DFT results

formula  case  method  remark  result
amorphous InGaZnO4 of low density (5.24 g/cm³)  In atom (with a share of the trapped electrons; neighbours O at 2.14, 2.22 and 2.27 Å; nearest metal Zn at 2.80 Å; 3.99 Å from the defect) at interstitial H (charge -1; as a hydroxyl; nearest metals Ga at 2.3 Å, Zn at 2.6 Å, Ga at 2.7 Å, Ga at 3.0 Å and In at 3.6 Å)  r2SCAN ΔSCF  not checked against measurements; a learned potential made the glass; metals trap two of the electrons, and in HSE06 such forms are almost never as stable as charge +1; without the cell's charged background, about 0.2 eV higher per unit of positive charge  ΔE_B(In 3d) with respect to the pristine-film In average -0.23 eV
amorphous In2O3  In atom (neighbours O at 2.13, 2.15, 2.18, 2.18 and 2.36 Å; H at 1.94 Å; nearest metal In at 3.28 Å; 1.94 Å from the defect) at an O vacancy holding one H (charge +1; as H on metal; the missing O was bonded to 4 In; nearest metals In at 2.0 Å, In at 2.1 Å, In at 2.4 Å, In at 2.4 Å and In at 3.7 Å)  LAK ΔSCF on r2SCAN geometries  not checked against measurements; a learned potential made the glass; without the cell's charged background, about 0.2 eV higher per unit of positive charge  ΔE_B(In 3d) with respect to the pristine-film In average 0.14 eV
a-HfO2-coated a-In3GaZn2O8  In atom (bonded to 5 O at 2.06 to 2.20 Å; 2.6 Å from the defect's centre; 3.2 Å into the amorphous In3GaZn2O8 from the interface) at N on O's site with added H (charge +3; spin moment 1 μB; 1.8 Å into the amorphous In3GaZn2O8 from the interface) in a stack  HSE06 ΔSCF  atoms' shifts narrowly missed their lab check; one small model of the interface; the mean of any spin-split line; includes a wider rearrangement of the stack; atoms move off their sites; a lower structure may be missing  E_B − ⟨E_B⟩ for In 3d (average taken inside the amorphous In3GaZn2O8 without the defect) 0.52 eV
amorphous oxide with a metal composition of In:Ga:Zn = 2:1:1  In atom (neighbours O at 2.05, 2.06, 2.10, 2.26 and 2.27 Å; nearest metal Ga at 3.20 Å), quenched sample no. 1, free of defects  LAK ΔSCF on r2SCAN geometries  not checked against measurements; a learned potential made the glass  ΔE_B(In 3d) with respect to the pristine-film In average 0.13 eV